Calculated properties

crystal; case; theory; remark; upper bound on log10(k∞/s⁻¹) at 200 °C; upper bound on log10(k∞/s⁻¹) at 300 °C; upper bound on log10(k∞/s⁻¹) at 400 °C
the gas-phase reaction Sc(OiPr)3 → Sc(OiPr)2 + OiPr; -; a collision-limit estimate on ωB97M-V//PBE0-D3(BJ); not checked against measurements; -34.0; -24.8; -18.3
gas-phase reaction GeCl3(OEt) → GeCl2(OEt) + Cl; -; a collision-limit estimate on CCSD(T)//PBE0-D3(BJ); not checked against measurements; -24.7; -17.3; -12.2
gas-phase reaction AlF3(NHMe2) → AlF3 + HNMe2; -; a collision-limit estimate on ωB97M-V//PBE0-D3(BJ); not checked against measurements; -2.5; 1.1; 3.6
the gas-phase reaction CHI3 → CHI2 + I; -; a collision-limit estimate on CCSD(T)//PBE0-D3(BJ); not checked against measurements; -3.5; 0.1; 2.7
gas-phase reaction Sn(CF3)Cl3 → Sn(CF3)Cl2 + Cl; -; a collision-limit estimate on PBE0-D3(BJ); not checked against measurements; -20.8; -14.1; -9.4
gas-phase reaction AsH2(iBu) → AsH2 + iBu; -; a collision-limit estimate on CCSD(T)//PBE0-D3(BJ); not checked against measurements; -9.3; -4.4; -0.9
gas-phase reaction WF5Br → WF5 + Br; -; a collision-limit estimate on PBE0-D3(BJ); not checked against measurements; -9.9; -5.1; -1.8
gas-phase reaction Sr(acnac)2 → Sr(acnac) + acnac; acnac: 4-methylamino-3-penten-2-onato; a collision-limit estimate on CCSD(T)//PBE0-D3(BJ); not checked against measurements; -28.7; -20.2; -14.2
the gas-phase reaction SiMe(OH)3 → Si(OH)3 + Me; -; a collision-limit estimate on CCSD(T)//PBE0-D3(BJ); not checked against measurements; -26.5; -18.8; -13.3
gas-phase reaction Rh(MeCp)(cod) → Rh(cod) + MeCp; cod: 1,5-cyclooctadiene; a collision-limit estimate on PBE0-D3(BJ); not checked against measurements; -20.2; -13.0; -7.9
gas-phase reaction NbO(OEt)3 → NbO(OEt)2 + OEt; -; a collision-limit estimate on PBE0-D3(BJ); not checked against measurements; -27.7; -19.4; -13.6
gas-phase reaction GeCl(NMe2)3 → GeCl(NMe2)2 + NMe2; -; a collision-limit estimate on r2SCAN-D4//PBE0-D3(BJ); not checked against measurements; -8.0; -3.1; 0.4
the gas-phase reaction TiCp(OH)3 → TiCp(OH)2 + OH; -; a collision-limit estimate on CCSD(T)//PBE0-D3(BJ); not checked against measurements; -25.7; -18.1; -12.8
gas-phase reaction GaCl2I → GaCl2 + I; -; a collision-limit estimate on ωB97M(2)//PBE0-D3(BJ); not checked against measurements; -14.8; -9.3; -5.5
gas-phase reaction InMe2(NEt2) → InMe2 + NEt2; -; a collision-limit estimate on r2SCAN-D4//PBE0-D3(BJ); not checked against measurements; -5.8; -1.3; 1.8
the gas-phase reaction ZnCl2(NCMe) → ZnCl2 + MeCN; NCMe: acetonitrile; a collision-limit estimate on r2SCAN-D4//PBE0-D3(BJ); not checked against measurements; 8.1; 9.4; 10.2
gas-phase reaction Si(NMe2)3(OtBu) → Si(NMe2)3 + OtBu; -; a collision-limit estimate on r2SCAN-D4//PBE0-D3(BJ); not checked against measurements; -30.8; -21.7; -15.4
gas-phase reaction [Ba(NMe2)2]2 → 2 Ba(NMe2)2; -; a collision-limit estimate on r2SCAN-D4//PBE0-D3(BJ); not checked against measurements; -3.5; 0.4; 3.2
gas-phase reaction [Mo(OEt)4]2 → 2 Mo(OEt)4; -; a collision-limit estimate on ωB97M(2)//PBE0-D3(BJ); "not checked against measurements; a ground state's spin is unsure"; -1.2; 2.8; 5.6
gas-phase reaction Te(nPr)2 → Te(nPr) + nPr; -; a collision-limit estimate on CCSD(T)//PBE0-D3(BJ); not checked against measurements; -4.2; 0.1; 3.1
gas-phase reaction LuMe3 → LuMe2 + Me; -; a collision-limit estimate on CCSD(T)//PBE0-D3(BJ); not checked against measurements; -12.9; -7.5; -3.8
gas-phase reaction NH2Cl → NHCl + H; -; a collision-limit estimate on CCSD(T)//PBE0-D3(BJ); not checked against measurements; -25.6; -18.2; -13.0
gas-phase reaction Ru(C6H6)(dmbd) → Ru(C6H6) + dmbd; dmbd: 2,3-dimethylbutadiene; a collision-limit estimate on PBE0-D3(BJ); not checked against measurements; -18.3; -11.7; -7.0
gas-phase reaction GaCl(NH2)2 → GaCl(NH2) + NH2; -; a collision-limit estimate on CCSD(T)//PBE0-D3(BJ); not checked against measurements; -22.8; -15.7; -10.7
gas-phase reaction TaCl2(NMe2)3 → TaCl2(NMe2)2 + NMe2; -; a collision-limit estimate on PBE0-D3(BJ); not checked against measurements; -9.9; -4.8; -1.3
gas-phase reaction SiH3(OH) → SiH2(OH) + H; -; a collision-limit estimate on CCSD(T)//PBE0-D3(BJ); not checked against measurements; -25.9; -18.4; -13.2
gas-phase reaction Ta(nPr)F4 → TaF4 + nPr; -; a collision-limit estimate on ωB97M-V//PBE0-D3(BJ); not checked against measurements; -10.8; -5.5; -1.8
gas-phase reaction YCl2I → YCl2 + I; -; a collision-limit estimate on CCSD(T)//PBE0-D3(BJ); not checked against measurements; -24.9; -17.7; -12.6
gas-phase reaction Hf(NMe2)3(StBu) → Hf(NMe2)3 + StBu; -; a collision-limit estimate on PBE0-D3(BJ); not checked against measurements; -23.3; -15.8; -10.5
gas-phase reaction ZrI(NMe2)3 → ZrI(NMe2)2 + NMe2; -; a collision-limit estimate on PBE0-D3(BJ); not checked against measurements; -20.2; -13.1; -8.2
gas-phase reaction SnF3Cl → SnF3 + Cl; -; a collision-limit estimate on CCSD(T)//PBE0-D3(BJ); not checked against measurements; -21.7; -15.0; -10.3
gas-phase reaction SiCl2(py) → SiCl2 + pyridine; py: pyridine; a collision-limit estimate on ωB97M-V//PBE0-D3(BJ); not checked against measurements; 7.5; 9.4; 10.7